First-principles data

Crystal, System, Theory, Remark, "Mean interplanar spacing of cation planes 1 and 2 over both film surfaces, indexed from each surface inwards [Å]", "Mean interplanar spacing of cation planes 2 and 3 over both film surfaces, indexed from each surface inwards [Å]", "Mean interplanar spacing of cation planes 3 and 4 over both film surfaces, indexed from each surface inwards [Å]"
polar o-phase (Pca21) ZrO2 (100) film with 6 layers of metal ions and vacuum on both sides, "peroxide-type oxygen adsorption on both sides, 1 O per side per 26 Å² cell, polar c-axis", r2SCAN+rVV10, not checked against measurements; it may have no barrier to the lower form; only metastable, 2.641, 2.655, 2.650